compound	case	method	remark	result
the gas-phase oxidative addition RhCl3 + H2S → RhH(SH)Cl3	-	PW6B95-D3(BJ)//ωB97X-D3(BJ)	the same calculation in ωB97M-V missed its lab check on transition metals' reaction enthalpies; a ground state's spin is unsure; a species has a lower, rearranged form	molar reaction enthalpy Δ_rH at T = 298 K -3.6 kJ/mol
the gas-phase silylation Hf(N(CH3)2)4 + SiH2Cl2 → Hf(N(CH3)2)3(SiHCl2) + HN(CH3)2	-	PBE0-D3(BJ)//ωB97X-D3(BJ)	not checked against measurements	molar reaction enthalpy Δ_rH at T = 298 K 50.1 kJ/mol
gas-phase proton-transfer reaction In(CH₃)(OH)₂ + H₂O → In(OH)₃ + CH₄	-	ωB97M-V//ωB97X-D3(BJ)	-	molar reaction enthalpy Δ_rH at T = 298 K -29.7 kJ/mol; ΔG_rxn (100 °C, 1 bar) -20.9 kJ/mol; ΔG_rxn (200 °C, 1 bar) -18.8 kJ/mol; ΔG_rxn (300 °C, 1 bar) -16.7 kJ/mol; ΔG_rxn (400 °C, 1 bar) -14.6 kJ/mol
gas-phase insertion pathway from Si(CH₃)₄ + SiCl₂ to CH₃Si(CH₃)₂SiCl₂CH₃	-	ωB97M-V//ωB97X-D3(BJ)	-	molar reaction enthalpy Δ_rH at T = 298 K -142.4 kJ/mol; ΔG_rxn (100 °C, 1 bar) -86.1 kJ/mol; ΔG_rxn (200 °C, 1 bar) -70.1 kJ/mol; ΔG_rxn (300 °C, 1 bar) -54.1 kJ/mol; ΔG_rxn (400 °C, 1 bar) -38.1 kJ/mol
the gas-phase protolysis Ru(CH2CHCH2)2(cod) + N2H4 → Ru(CH2CHCH2)(NH2NH)(cod) + CH3CHCH2	cod: 1,5-cyclooctadiene	ωB97M-V//ωB97X-D3(BJ)	this method missed its lab check on transition metals' reaction enthalpies	molar reaction enthalpy Δ_rH at T = 298 K 17.4 kJ/mol; ΔG_rxn (100 °C, 1 bar) 8.2 kJ/mol; ΔG_rxn (200 °C, 1 bar) 5.9 kJ/mol; ΔG_rxn (300 °C, 1 bar) 3.7 kJ/mol; ΔG_rxn (400 °C, 1 bar) 1.5 kJ/mol
gas-phase proton-transfer reaction PtF₆ + H₂O₂ → Pt(OOH)F₅ + HF	-	ωB97M-V//ωB97X-D3(BJ)	this method missed its lab check on transition metals' reaction enthalpies; a species has a lower, rearranged form; strong spin-orbit coupling is left out	molar reaction enthalpy Δ_rH at T = 298 K -193.4 kJ/mol; ΔG_rxn (100 °C, 1 bar) -195.1 kJ/mol; ΔG_rxn (200 °C, 1 bar) -195.4 kJ/mol; ΔG_rxn (300 °C, 1 bar) -195.9 kJ/mol; ΔG_rxn (400 °C, 1 bar) -196.4 kJ/mol
vapor-phase conversion of Mo(CH₂CHCH₂)₄ and AlH₃ into MoH(CH₂CHCH₂)₃ and AlH₂(CH₂CHCH₂) by exchange of ligands	-	ωB97M-V//ωB97X-D3(BJ)	not checked against measurements	molar reaction enthalpy Δ_rH at T = 298 K 18.4 kJ/mol; ΔG_rxn (100 °C, 1 bar) -11.1 kJ/mol; ΔG_rxn (200 °C, 1 bar) -18.6 kJ/mol; ΔG_rxn (300 °C, 1 bar) -26.1 kJ/mol; ΔG_rxn (400 °C, 1 bar) -33.6 kJ/mol
vapor-phase conversion of CoCl₂ and Si₂H₆ into CoHCl and SiH₃SiH₂Cl by exchange of ligands	-	ωB97M-V//ωB97X-D3(BJ)	not checked against measurements	molar reaction enthalpy Δ_rH at T = 298 K 70.2 kJ/mol; ΔG_rxn (100 °C, 1 bar) 62.1 kJ/mol; ΔG_rxn (200 °C, 1 bar) 59.4 kJ/mol; ΔG_rxn (300 °C, 1 bar) 56.6 kJ/mol; ΔG_rxn (400 °C, 1 bar) 53.7 kJ/mol